Calculated properties

gas-phase protolysis TaH2(CH3O)Cp2 + CH3OH → TaH(CH3O)2Cp2 + H2 / ωB97M-V//ωB97X-D3(BJ) (remark: this method missed its lab check on transition metals' reaction enthalpies) / reaction enthalpy at 298 K -46.9 kJ/mol / Gibbs energy of reaction at 100 °C and 1 bar -27.3 kJ/mol / Gibbs energy of reaction at 200 °C and 1 bar -22.2 kJ/mol / Gibbs energy of reaction at 300 °C and 1 bar -17.4 kJ/mol / Gibbs energy of reaction at 400 °C and 1 bar -12.8 kJ/mol